Computed values

cadmium telluride by optB86b-vdW => Poisson's ratio (Hill average) 0.354, longitudinal speed of sound in a polycrystal 3.126 km/s, transverse speed of sound in a polycrystal 1.486 km/s, elastic Debye temperature 151.8 K; vs observed: Poisson's ratio = 0.41 (zincblende), longitudinal speed of sound = 3.35 km/s (zincblende), transverse speed of sound = 1.7 km/s (zincblende, 300 K), Debye temperature = 163 K (zinc blende, from elastic constants)